Simulation summary

r2SCAN+U predicts that Ba8V7O22 [C2/m] has a G of 45 GPa and a modulus of elasticity of 116 GPa.
r2SCAN+rVV10 predicts that Cu2O(NO3)F [No. 43] has a volumetric mass density of 4.27 g/cm³, an energy above the convex hull of competing phases of 92 meV/atom and an E_coh of 3.83 eV/atom.
HSE06 predicts that BaBe(CO3)2 [No. 5] has a Young's modulus calculated with HSE06 of 49 GPa, a G of 19 GPa, a B0 of 37 GPa, a smallest directional shear modulus of 4.1 GPa and a fraction of the volume contraction along the least compressible direction of -15.9 %.
r2SCAN+DMFT at 600 K with a fixed double counting, paramagnetic gives ScTi4Mn2 [No. 139] (double counting: fixed, bands: r2scan, kelvin: 600) a DMFT gap in the paramagnetic phase of 0.0 eV, a mass renormalisation factor within DMFT of 1.28, a DMFT electronic specific heat coefficient per formula unit of 27.4 mJ/(mol K²), a largest persistent on-site moment along one axis in the paramagnetic DMFT solution of 0.36 μB and a highest DMFT-calculated instantaneous local moment along the quantization axis of 1.86 μB.